Calculated properties

Task: estimate the HISS result for a (010) slab of Sr2Ag2ZrS5 (space group C2/m) (3.9 Å film).
Answer: theoretical minimum direct energy gap 4.299 eV